DFT results

When Th2O2SeS (#129) is calculated with r2SCAN, the atomic volume is 19 Å³/atom.
We ran r2SCAN+rVV10 on KAgCa2Cl6 (R3) and found that its mass density is 2.69 g/cc, its formation energy ΔEcp relative to the most competing phases is 45 meV per atom and its E_coh per atom is 3.89 eV atom⁻¹.
When CdPo (#136) is calculated with r2SCAN, the mass density is 6.58 g/cc, the formation energy ΔEcp relative to the most competing phases is 45 meV per atom and the E_coh per atom is 1.94 eV atom⁻¹. In experiments on CdPo (sphalerite, F-43m), the density is 7.2 g/cm³.
We ran r2SCAN on Pb2SiSe4 (#13) and found that its total magnetic moment per atom is 0.0 Bohr magnetons per atom.
When CdCl2 (R-3m) is calculated with DD-RSH-CAM with spin-orbit coupling, the theoretical DD-RSH-CAM minimum direct gap minus fundamental gap is 0.15 eV.
We ran r2SCAN on Ag2KSbS4 (#121) and found that its highest hole effective mass in any crystal direction is 0.97 m0, its VB1–VB2 splitting at the VBM is 1.15 eV, its minimum vertical separation between the two lowest conduction bands near the CBM is 2.11 eV, its smallest energy separation to the next band among states near the valence band maximum is 0.99 eV, its abs(Ec↑ − Ec↓) is 0.00 eV and its depth of the highest opposite-spin valence state below the valence band maximum is 0.00 eV.
When Cs3PO2S2 (#62) is calculated with r2SCAN+rVV10, the formation energy from the elements is -1.8 eV atom⁻¹.
We ran r2SCAN on Zr2Co3Ni (R-3m) and found that its maximum atomic magnetic moment μ_max is 1.55 μ_B, its saturation magnetic polarisation Js is 0.46 T, its magnitude of the spin polarisation of the Fermi-level density of states is 4 % and its E(lowest non-FM order) − E(FM) is 15 meV per magnetic atom.